First-principles data

- Pb2SSe (space group R-3m), +1.5% biaxial strain in the (0001) plane: PET-MAD-S 1.6 (machine-learned potential) lowest zone-center optical phonon frequency (negative if imaginary) 40.70 cm^-1
- hexagonal lanthanum(III) oxide: DFT-PBE low-frequency dielectric constant 30.7 [lab value: static permittivity 30 (hexagonal)]
- Sn3Ge2SiN8 (space group C2/m): DFT-PBE calculated energy gap 1.22 eV
- CuAu-ordered Ga2AsSb (space group P-4m2): PET-OMat-S (machine-learned potential) lowest zone-center optical phonon frequency (negative if imaginary) 64.00 cm^-1